{"compound": "tetragonal Sc4In2AlN7", "space_group": "I4mm", "method": "r2SCAN", "formation energy per atom [eV atom⁻¹]": -1.37}
{"compound": "Mg2Si2SbPAs2", "space_group": "P1", "method": "r2SCAN", "formation energy per atom [eV atom⁻¹]": -0.34}
{"compound": "orthorhombic PdCo2PtGe2", "space_group": "Amm2", "method": "vdW-DF2", "remark": "doubtful: it includes the strain energy of another functional's geometry", "formation energy per atom [eV atom⁻¹]": 0.19}
{"compound": "tetragonal Rh3Cu5", "space_group": "I-4m2", "method": "PET-OMat-S (machine-learned potential)", "formation energy per atom [eV atom⁻¹]": 0.06}
{"compound": "MnIr2", "space_group": "C2/m", "method": "r2SCAN", "remark": "not the ground state; doubtful", "formation energy per atom [eV atom⁻¹]": 0.03}
{"compound": "tetragonal MgAu2SnSe4", "space_group": "I-4", "method": "PET-MAD-S 1.6 (machine-learned potential)", "formation energy per atom [eV atom⁻¹]": -0.43}
{"compound": "Au2InGaS4", "space_group": "P2221", "method": "PBEsol", "formation energy per atom [eV atom⁻¹]": -0.33}
{"compound": "orthorhombic TaCu2", "space_group": "Cmcm", "method": "r2SCAN", "formation energy per atom [eV atom⁻¹]": 0.14}
{"compound": "monoclinic RbAgCdS2", "space_group": "P2/c", "method": "PET-OMAD-S (machine-learned potential)", "formation energy per atom [eV atom⁻¹]": -0.66}
{"compound": "triclinic HfSnMo2O10", "space_group": "P-1", "method": "HSE06", "formation energy per atom [eV atom⁻¹]": -2.17}
{"compound": "cubic CaTiPb2O6", "space_group": "F-43m", "method": "PBEsol", "formation energy per atom [eV atom⁻¹]": -2.00}
{"compound": "C2H6P10S2", "space_group": "P-1", "method": "rVV10", "formation energy per atom [eV atom⁻¹]": 0.13}
{"compound": "orthorhombic Li5MnPt6", "space_group": "Immm", "method": "HSE06", "remark": "not the ground state", "formation energy per atom [eV atom⁻¹]": -0.62}
{"compound": "cubic HfFe4Pd", "space_group": "F-43m", "method": "optB88-vdW", "remark": "doubtful: it includes the strain energy of another functional's geometry", "formation energy per atom [eV atom⁻¹]": -0.23}
{"compound": "orthorhombic Ca2PdPt5Al4", "space_group": "Cmmm", "method": "PBEsol", "formation energy per atom [eV atom⁻¹]": -1.00}
{"compound": "rhombohedral B7P3As2Sb2", "space_group": "R3m", "method": "revTPSS", "remark": "doubtful: it includes the strain energy of another functional's geometry", "formation energy per atom [eV atom⁻¹]": 0.06}
{"compound": "hexagonal In3Sn", "space_group": "P63/mmc", "method": "MACE-MPA-0 (machine-learned potential)", "formation energy per atom [eV atom⁻¹]": 0.02}
{"compound": "orthorhombic BaCo2Ga5", "space_group": "Immm", "method": "vdW-DF2", "remark": "doubtful: it includes the strain energy of another functional's geometry", "formation energy per atom [eV atom⁻¹]": -0.20}
{"compound": "orthorhombic Rb3NbSe2Te2", "space_group": "Fmm2", "method": "HSE06", "formation energy per atom [eV atom⁻¹]": -1.08}
{"compound": "tetragonal La2Rh4NiAs3", "space_group": "P-4m2", "method": "PBEsol", "formation energy per atom [eV atom⁻¹]": -0.86}
{"compound": "tetragonal Sr2CuNiO3Se", "space_group": "P4/nmm", "method": "LDA", "remark": "doubtful: it includes the strain energy of another functional's geometry", "formation energy per atom [eV atom⁻¹]": -1.84}
{"compound": "tetragonal WPd4", "space_group": "I4/m", "method": "RPA@r2SCAN", "remark": "doubtful: it includes the strain energy of another functional's geometry", "formation energy per atom [eV atom⁻¹]": -0.10}
{"compound": "monoclinic RhPbS", "space_group": "P21/c", "method": "LDA", "formation energy per atom [eV atom⁻¹]": -0.51}
{"compound": "V2Pt3Zn", "space_group": "P4/mmm", "method": "rev-vdW-DF2", "formation energy per atom [eV atom⁻¹]": -0.57}